Simulation summary

compound  symmetry  theory  computed band gap [eV]  experimental value
Be2Si2BAs5  I-42d  hybrid DFT (HSE06)  1.5  -
TiMoSe  P4/nmm  rev-vdW-DF2  0.0  -
NaPtAsSeS  P21  hybrid DFT (HSE06)  2.2  -
Th2CdZnAs2N2  P2/m  hybrid DFT (HSE06)  1.2  -
Na2Si6O13  Aea2  DFT (r2SCAN)  5.6  -
Sr5PtSe4  R-3m  hybrid DFT (HSE06)  2.2  -
AgF  Cmcm  hybrid DFT (HSE06)  1.0  AgF (phase not stated): band gap 2.8 eV (single crystal, indirect)
NiSc7I12  R-3  hybrid DFT (HSE06)  0.9  -
Pb2TiO2F4  Aea2  DFT (r2SCAN)  3.0  -
CuAu4Sb4P8F47  P1  HSE06+D3  3.4  -
Zr2AlSi2  Immm  DFT (r2SCAN)  0.0  -
Ir5HgSn6  P-3m1  DFT (r2SCAN)  0.0  -